First-principles data

DD-r2SCAN run on monoclinic HfO2 in P21/c, S on O's site next to W on Hf's site, in its lowest form at each charge (remark: the supercell may bias an open shell's anisotropy; not checked against measurements) finished: rate of change of formation energy with (001) in-plane biaxial tensile strain at charge 0 = -246 meV/%, strain coefficient of the formation energy for uniaxial stress along [100], tension positive, charge state q = 0 = -9 meV/%
DD-r2SCAN run on magnesium oxide, Li–N complex (Li_Mg–N_O), lowest-energy configuration for each charge state (remark: the supercell may bias an open shell's anisotropy; not checked against measurements) finished: (dE_f/dε_∥)_min over orientations, (001) biaxial strain, tension positive, q = +3, E_F = E_VBM = -245 meV/%, largest (most positive) strain derivative of the formation energy among defect orientations, (001) biaxial tension, charge state +3, Fermi level at the valence band maximum = -220 meV/%, dE_f/dε for uniaxial stress ∥ [110] (ε > 0 in tension, q = +3, E_F = E_VBM, min. over orientations) = -188 meV/%, max. dE_f/dε over orientations (uniaxial stress ∥ [110], tensile ε > 0, q = +3, E_F = E_VBM) = -42 meV/%